DFT results

amorphous InGaZnO4 (a-InGaZnO4), In atom (bonded to 5 O; 2.57 Å from the defect) at interstitial H (charge +1; as a hydroxyl; nearest metals In at 2.6 Å, Ga at 2.7 Å, Zn at 2.7 Å, Zn at 2.8 Å and Ga at 3.0 Å)
functional: r²SCAN
remark: such values missed their lab check, which had only other elements; a learned potential made the glass
quadrupole coupling C_Q of ¹¹⁵In: -235 MHz
field-gradient asymmetry η: 0.66